{"formula": "Fe₄CoMnO₈", "sg": "F4̄3m, no. 216", "xc": "rigid-ion Morse (force field)", "speed of sound (shear waves, polycrystal) [km s⁻¹]": 3.464, "θD from the mean sound velocity [K]": 527.8}
{"formula": "Li2BrCl", "sg": "P4/mmm", "xc": "DFT-LDA", "speed of sound (shear waves, polycrystal) [km s⁻¹]": 2.767, "θD from the mean sound velocity [K]": 353.6}
{"formula": "CdZn₂Mg₃S₃Se₃", "sg": "Cm, no. 8", "xc": "PET-MAD-S 1.6 (machine-learned potential)", "speed of sound (shear waves, polycrystal) [km s⁻¹]": 2.416, "θD from the mean sound velocity [K]": 280.8}
{"formula": "ordered Hf₀.₂₅Zr₀.₇₅O₂", "sg": "P1, no. 1", "xc": "MACE-MPA-0 (machine-learned potential)", "speed of sound (shear waves, polycrystal) [km s⁻¹]": 3.499, "θD from the mean sound velocity [K]": 506.8}
{"formula": "H₂YGaO₄", "sg": "Pm, no. 6", "xc": "GGA-PBE", "speed of sound (shear waves, polycrystal) [km s⁻¹]": 2.964, "θD from the mean sound velocity [K]": 460.4}
{"formula": "Nb₂YLaO₈", "sg": "P2, no. 3", "xc": "MACE-MPA-0 (machine-learned potential)", "speed of sound (shear waves, polycrystal) [km s⁻¹]": 3.145, "θD from the mean sound velocity [K]": 441.2}
{"formula": "ordered Cd₀.₂₅Mg₀.₅Zn₀.₂₅O", "sg": "Amm2, no. 38", "xc": "GGA-PBEsol", "speed of sound (shear waves, polycrystal) [km s⁻¹]": 2.492, "θD from the mean sound velocity [K]": 352.2}
{"formula": "ordered Cs₁.₅K₀.₅AgBi", "sg": "Pm, no. 6", "xc": "SevenNet-0 (machine-learned potential)", "remark": "doubtful: it relaxed to a cell whose proportions differ from the given one's by over 8%", "speed of sound (shear waves, polycrystal) [km s⁻¹]": 0.932, "θD from the mean sound velocity [K]": 88.28}